Calculated properties

Formula & Symmetry & Method & Remark & Highest-frequency Γ mode without LO–TO splitting [cm-1] \\
\hline
HgTeSe$_{2}$ & No. 12 & rVV10 & without LO-TO splitting & 197 \\
InSbO$_{3}$ & No. 160 & MACE-MPA-0 (machine-learned potential) & without LO-TO splitting & 632 \\
MgSc5Ir4 & P4/mmm & DFT-PBEsol & without LO-TO splitting & 345 \\
Pt2AuZn6 & C2/m & DFT-PBEsol & without LO-TO splitting & 196 \\
Cs$_{3}$F$_{2}$Cl & No. 164 & DFT-PBEsol & without LO-TO splitting & 202 \\
Cu$_{8}$AgPt$_{3}$ & No. 12 & DFT-PBEsol & without LO-TO splitting & 255 \\
Ag$_{3}$Te$_{2}$ & No. 113 & DFT-PBEsol & without LO-TO splitting & 161 \\
ordered PtGe$_{0.5}$Sn$_{0.5}$ & No. 59 & SevenNet-l3i5 (machine-learned potential) & without LO-TO splitting & 199 \\
YGe$_{2}$NbO$_{6}$ & No. 38 & DFT-PBEsol & without LO-TO splitting & 772 \\
Al$_{6}$FeSi$_{2}$ & No. 189 & MACE-MPA-0 (machine-learned potential) & without LO-TO splitting & 331 \\
CdCu$_{2}$SiS$_{4}$ & No. 121 & PET-MAD-S 1.6 (machine-learned potential) & without LO-TO splitting & 482 \\
Pd$_{7}$V & No. 139 & DFT-PBEsol & without LO-TO splitting & 230 \\